{"compound": "CoPdPt2", "space_group": "P4/mmm", "system": "(111)-oriented surface", "method": "RPBE", "remark": "on (111), next to Co, Pd and Pt", "energy of O2's fragments side by side in RPBE [eV]": -2.45}